First-principles data

formula; system; method; shortest bond from the adsorbed Ga to the surface's P [Å]; Hirshfeld charge of the adsorbed Ga atom [e]; Hirshfeld charge of the adsorbed Cl atom [e]
H/InP(001)-(2×2); reaction GaCl(g) → GaCl* (adsorption of a growth species), one H on each dimer, 1.39 nm² cell; r²SCAN+rVV10; 2.66; 0.17; -0.25